{"formula": "WRuGe2", "sg": "Fm-3m", "case": "(110) surface, 4.3 Å film", "xc": "GGA-PBEsol", "work function [eV]": 4.74}
{"formula": "MnCo4 (110)", "sg": "I4/m", "case": "3.9 Å thick layer", "xc": "HSE12", "work function [eV]": 3.89}
{"formula": "Ti3CN2 (110)", "sg": "Cmcm", "case": "8.0 Å thick layer", "xc": "rVV10", "work function [eV]": 3.91}
{"formula": "LaPt (110)", "sg": "Fm-3m", "case": "4.2 Å thick layer", "xc": "vdW-DF-cx", "work function [eV]": 3.37}
{"formula": "Pt2AuZn7 (11-20)", "sg": "P3m1", "case": "8.5 Å thick layer", "xc": "r²SCAN", "work function [eV]": 4.62}
{"formula": "VTlF2 (11-20)", "sg": "R-3m", "case": "8.2 Å thick layer", "xc": "GGA-PBEsol", "work function [eV]": 3.21}
{"formula": "TiNbWAl (110)", "sg": "F-43m", "case": "6.7 Å thick layer", "xc": "LDA", "work function [eV]": 4.29}
{"formula": "Ti3ZnAl2 (101)", "sg": "P4/mmm", "case": "10.8 Å thick layer", "xc": "HSE06", "work function [eV]": 3.86}
{"formula": "La2NiAgZn", "sg": "P21/m", "case": "(001) surface, 13.8 Å film", "xc": "r²SCAN", "work function [eV]": 2.88}
{"formula": "Y2FeCo3 (10-10)", "sg": "P6_3/mmc", "case": "4.4 Å thick layer", "xc": "LDA+SOC", "work function [eV]": 3.12}
{"formula": "La2Ni3Si2 (001)", "sg": "C2/m", "case": "17.8 Å thick layer", "xc": "r2SCAN+rVV10", "work function [eV]": 3.75}
{"formula": "YZn2Ga (10-10)", "sg": "P6_3/mmc", "case": "3.7 Å thick layer", "xc": "HSE06", "remark": "doubtful", "work function [eV]": 3.23}
{"formula": "Sc4RhGa3 (110)", "sg": "P4/mmm", "case": "7.0 Å thick layer", "xc": "r2SCAN+SOC", "work function [eV]": 3.96}
{"formula": "Fe2Al (110)", "sg": "I4_1/amd", "case": "5.0 Å thick layer", "xc": "HSE06", "work function [eV]": 3.95}
{"formula": "VNi2Zn (110)", "sg": "P4/mmm", "case": "9.0 Å thick layer", "xc": "r2SCAN+rVV10", "work function [eV]": 4.64}
{"formula": "Ag2CuSbSe4 (100)", "sg": "I-42m", "case": "8.6 Å thick layer", "xc": "BEEF-vdW", "work function [eV]": 5.15}